{"compound": "AsCs₂F₅O", "space_group": "I4mm", "method": "r²SCAN", "phonon free energy at 50 K [meV atom⁻¹]": 49, "phonon free energy at 100 K [meV atom⁻¹]": 44, "phonon free energy at 200 K [meV atom⁻¹]": 25, "phonon free energy at 298 K [meV atom⁻¹]": -3, "phonon free energy at 600 K [meV atom⁻¹]": -127, "phonon free energy at 1000 K [meV atom⁻¹]": -349}